Simulation summary

## isolated slab with 8 metal-atom layers built from bulk P42/nmc Hf0.5Zr0.5O2 in the (100) orientation, indexed on a 3.6 × 3.6 × 5.2 Å cell, Hf and Zr in alternate planes, with 1 HF taken up on each face per 37 Å² cell
one-shot HSE06 on r2SCAN+rVV10 orbitals and geometries results
remark: not checked against measurements; it may have no barrier to the lower form; only metastable
surface formation energy (mean of both faces, relative to the crystal and free HF at 0 K): 0.36 J/m²
energy above the monoclinic bulk (space group P21/c), with HF referenced to the free molecule at 0 K: 231.1 meV per cation

## isolated slab with 8 metal-atom layers built from bulk P42/nmc HfO2 in the (100) orientation, indexed on a 3.6 × 3.6 × 5.2 Å cell, 2×1 cell, bare
r2SCAN+rVV10 results
remark: not checked against measurements; it may have no barrier to the lower form; only metastable
surface formation energy (mean of both faces): 2.08 J/m²
relative energy with the bulk monoclinic (P21/c) phase set to zero: 724.6 meV per cation
energy relative to the most stable structure found for this film: 126 meV per cation
unsigned vacuum potential jump ΔV_vac between opposite faces: 1.60 eV